Simulation summary

Calculations on the (010) CdSr₂As₂ surface (space group Cmc2₁) with r2SCAN meta-GGA yield an E_surf of 0.77 J m⁻².

With r2SCAN meta-GGA, we obtain for the (0001) surface of LiTi2Ir3 (space group P-3m1) an E_surf of 2.59 J m⁻².